DFT results

Calculations on Mo$_{2}$Pb$_{3}$Sb (Fmm2, no. 42) with HSE06 yield an elastic Debye temperature of 293.9 K.
With MACE-MPA-0 (machine-learned potential), we obtain for AlNaO$_{6}$PbSn (R3, no. 146) an elastic Debye temperature of 465.1 K.
Calculations on Ba$_{4}$OSe$_{3}$ (R-3m, no. 166) with PBEsol yield an elastic Debye temperature of 184.4 K.
Calculations on Mg$_{2}$N$_{3}$Ta (Cmc2$_{1}$, no. 36) with r2SCAN yield an elastic Debye temperature of 448.2 K.
Calculations on Ag$_{2}$CaTe$_{2}$ (P-3m1, no. 164) with PBEsol yield an elastic Debye temperature of 167.3 K.
With PBEsol, we obtain for GaPt$_{5}$ (Cmmm, no. 65) an elastic Debye temperature of 260.7 K.
Calculations on AlLa$_{2}$Pt$_{2}$ (Immm, no. 71) with PBEsol yield an elastic Debye temperature of 207.9 K.
Calculations on CuRbTe (P6$_{3}$/mmc, no. 194) with BEEF-vdW yield an elastic Debye temperature of 194.1 K.